- CsCl-type IrAl, Rh replacing Ir, 1 out of 16: mBEEF N(E) within ~0.4 eV of E_F 0.325 states/eV per atom
- Ti4AlC2O (Amm2, #38): vdW-DF-C09 N(E) within ~0.4 eV of E_F 0.364 states/eV per atom
- HfZrN2 (P-6m2, #187), C replacing N, 25% C substitution: LAK N(E) within ~0.4 eV of E_F 0.237 states/eV per atom
- EuTa2O6 (P4/mmm, #123): PBEsol N(E) within ~0.4 eV of E_F 0.985 states/eV per atom, spin polarization P close to the Fermi level 91.98 %, max. atomic spin moment m_s 6.638 μ_B
- Zr2VAl3 (R-3m, #166), neutral Zr monovacancy, 24-atom simulation cell: LDA N(E) within ~0.4 eV of E_F 0.805 states/eV per atom, net spin magnetic moment per cell 0.000 μ_B, max. atomic spin moment m_s 0.000 μ_B
- Zr5Sb3P (P6_3/mcm, #193): r²SCAN N(E) within ~0.4 eV of E_F 0.541 states/eV per atom
- TaSn2Se6, neutral Se on the Sn site in a sheet, 27-atom simulation cell: HSE06 N(E) within ~0.4 eV of E_F 0.210 states/eV per atom
- Pd2MgAl (P4/mmm, #123): HSE06 N(E) within ~0.4 eV of E_F 0.302 states/eV per atom
- Nb2WMoSe8 (P-6m2, #187), neutral F interstitial, 36-atom simulation cell: HISS N(E) within ~0.4 eV of E_F 0.176 states/eV per atom
- Rh4PtGa5 (P4/mmm), neutral C interstitial, 40-atom cell: r2SCAN+SOC N(E) within ~0.4 eV of E_F 0.321 states/eV per atom
- Ti2TaNbAl11Hg (P4/mmm, #123): r²SCAN N(E) within ~0.4 eV of E_F 0.399 states/eV per atom
- TiMoS2Se2 (P3m1, #156), neutral Ti monovacancy, 24-atom simulation cell: r²SCAN (remark: doubtful: the cell, or its vacuum, may be too small for this result) N(E) within ~0.4 eV of E_F 0.065 states/eV per atom
- AgZn5 (P-62m, #189), neutral B interstitial, 36-atom simulation cell: r²SCAN N(E) within ~0.4 eV of E_F 0.205 states/eV per atom
- CaPdSn (P31m), Cu substituting for Pd (next to 6 Ca and 3 Sn), 1 in 9: r²SCAN N(E) within ~0.4 eV of E_F 0.461 states/eV per atom
- Ta2Te3, neutral Ta monovacancy (11-fold site) in a sheet, 30-atom simulation cell: PBEsol N(E) within ~0.4 eV of E_F 0.420 states/eV per atom
- fcc Fe (Fm-3m, #225), substitutional Co, 12.5% Co substitution: LDA+SOC N(E) within ~0.4 eV of E_F 2.043 states/eV per atom, net spin magnetic moment per cell 13.22 μ_B, max. atomic spin moment m_s 1.753 μ_B, maximum magnitude of the site-projected orbital moment 0.077 μ_B
- Ti4ZnN3 (P63/mmc), Bi substituting for Ti (6-fold site), 3.12% Bi: r2SCAN+SOC N(E) within ~0.4 eV of E_F 0.456 states/eV per atom
- LaPdTl (P31m, #157), neutral La on the Pd site (9-fold site), 27-atom simulation cell: r²SCAN N(E) within ~0.4 eV of E_F 0.649 states/eV per atom
- Rh7In3 (P-1): r²SCAN N(E) within ~0.4 eV of E_F 1.011 states/eV per atom
- HfTi5C3 (C2/m, #12): HSE06 N(E) within ~0.4 eV of E_F 0.430 states/eV per atom
- Mg8LaSb6 (R-3, #148): r²SCAN N(E) within ~0.4 eV of E_F 0.210 states/eV per atom
- Sc4P3Te (P6_3/mmc, #194), Ta replacing Sc (3-fold site), 12.5% Ta substitution: r²SCAN N(E) within ~0.4 eV of E_F 0.327 states/eV per atom
- Sc4Pd4SnPb (P4/m): PBEsol N(E) within ~0.4 eV of E_F 0.515 states/eV per atom, shear modulus (VRH average) 37.47 GPa, Young's modulus (Voigt–Reuss–Hill average) 101.0 GPa, frequency of the highest optical mode at Γ in the computed cell 239.1 cm⁻¹, mixing enthalpy with respect to P4/mbm Sc2Pd2Sn and P4/mbm Sc2Pd2Pb -0.682 meV atom⁻¹, Poisson's ratio (Voigt–Reuss–Hill average) 0.347
- Pt2ZnSi2 (C2/m), Ge substituting for Si, 8.33% Ge: HISS N(E) within ~0.4 eV of E_F 0.198 states/eV per atom